DFT results

Ti₂CSi (space group Pmmn, no. 59), P = 3 GPa | r²SCAN | average DOS within approximately ±0.2 eV of the Fermi level 0.329 states/eV per atom
Al₂Au₂Th (space group P4/nmm, no. 129), -1.5% isotropic strain within the (110) plane | GGA-PBEsol | average DOS within approximately ±0.2 eV of the Fermi level 0.408 states/eV per atom | strain energy 5.545 meV atom⁻¹ | mean in-plane stress (negative in compression) -2.921 GPa
ZrNiGe2Si2 (space group C2) | GGA-PBE | average DOS within approximately ±0.2 eV of the Fermi level 0.527 states/eV per atom
ZrSeTe (space group P6̄m2, no. 187) | GGA-PBEsol (remark: doubtful) | average DOS within approximately ±0.2 eV of the Fermi level 0.435 states/eV per atom
dicalcium nitride (space group R3̄m, no. 166) | LDA | average DOS within approximately ±0.2 eV of the Fermi level 0.300 states/eV per atom | average band velocity magnitude at E_F 4.544 10⁵ m/s
Ti₃LiSe₆ (space group P3̄m1, no. 164) | LDA | average DOS within approximately ±0.2 eV of the Fermi level 0.429 states/eV per atom
MoCrN₂ (space group P3̄m1, no. 164), -1.2% isotropic strain within the (0001) plane | GGA-PBEsol (remark: doubtful) | average DOS within approximately ±0.2 eV of the Fermi level 0.665 states/eV per atom | average band velocity magnitude at E_F 4.519 10⁵ m/s
TaVS5 (space group Pm), at 1 GPa | SCAN | average DOS within approximately ±0.2 eV of the Fermi level 0.434 states/eV per atom
BiNb2AsS4 (space group P-3m1) | GGA-PBE | average DOS within approximately ±0.2 eV of the Fermi level 0.290 states/eV per atom
GeSi₃C₃Sn (space group Pmm2, no. 25), uniaxial ε_[100] = +3%, ε_⊥ = 0 | PBE+D3(BJ) | average DOS within approximately ±0.2 eV of the Fermi level 0.149 states/eV per atom
TiHfSi₂ (space group Pmc2₁, no. 26), uniaxial strain ∥ [100]: -2.4% | GGA-PBEsol | average DOS within approximately ±0.2 eV of the Fermi level 0.303 states/eV per atom | strain energy 6.114 meV atom⁻¹ | σ (uniaxial, tension positive) -4.863 GPa
Zn5S2Se2Te (space group I4mm) | GGA-PBE | average DOS within approximately ±0.2 eV of the Fermi level 0.104 states/eV per atom
GaIn₂Se₄, two-dimensional structure, ε_biax = +1.5% in plane | RPBE | average DOS within approximately ±0.2 eV of the Fermi level 0.413 states/eV per atom
TaW2Mo2 (space group C2/m) | r²SCAN | average DOS within approximately ±0.2 eV of the Fermi level 0.410 states/eV per atom
Ga₂NiLa (space group Cmmm, no. 65), P = 12 GPa | r²SCAN | average DOS within approximately ±0.2 eV of the Fermi level 0.629 states/eV per atom
Heusler MnCo2Sb (space group Fm-3m) | PW91 (remark: doubtful) | average DOS within approximately ±0.2 eV of the Fermi level 0.282 states/eV per atom | spin polarization near the Fermi level 64.28 %
Ru₂CrLi (space group Fm3̄m, no. 225), +1% isotropic strain within the (001) plane | GGA-PBE | average DOS within approximately ±0.2 eV of the Fermi level 0.825 states/eV per atom | average band velocity magnitude at E_F 3.416 10⁵ m/s | strain energy 2.052 meV atom⁻¹ | mean in-plane stress (negative in compression) 2.850 GPa
Fe₂OSe (space group R3̄m, no. 166), in the unit cell of Cd₂OSe | GGA-PBEsol | average DOS within approximately ±0.2 eV of the Fermi level 0.864 states/eV per atom | average band velocity magnitude at E_F 1.891 10⁵ m/s | spin polarization near the Fermi level -52.57 % | largest on-site spin moment 3.421 μ_B
CuSn4 (space group Ccce), -1% uniaxial strain along [010] | PBE+SOC | average DOS within approximately ±0.2 eV of the Fermi level 0.437 states/eV per atom
CSi₃ (space group P3m1, no. 156), [0001]–[11̄00] shear strain: +3.6% | GGA-PBE | average DOS within approximately ±0.2 eV of the Fermi level 0.246 states/eV per atom | average band velocity magnitude at E_F 5.592 10⁵ m/s
Ti3NiPd2Ge3 (space group Amm2) | GGA-PBE | average DOS within approximately ±0.2 eV of the Fermi level 0.561 states/eV per atom
nickel | GGA-PBE | average DOS within approximately ±0.2 eV of the Fermi level 1.684 states/eV per atom | average band velocity magnitude at E_F 2.782 10⁵ m/s | spin polarization near the Fermi level -79.32 % | Voigt–Reuss–Hill shear modulus 92.82 GPa | VRH Young's modulus 240.4 GPa | elastic stiffness constant C11 270.9 GPa [measured: shear modulus = 79 GPa (fcc, commercial purity), Young's modulus = 199.5 GPa (293 K, unmagnetised, soft), C11 = 246.5 GPa (cubic, single crystal, 298 K)]
In₃Te₄ (space group R3̄m, no. 166) | r2SCAN+rVV10 | average DOS within approximately ±0.2 eV of the Fermi level 0.204 states/eV per atom
VNbN2 (space group P3m1), at 3 GPa | revPBE | average DOS within approximately ±0.2 eV of the Fermi level 0.534 states/eV per atom | average band velocity magnitude at E_F 2.671 10⁵ m/s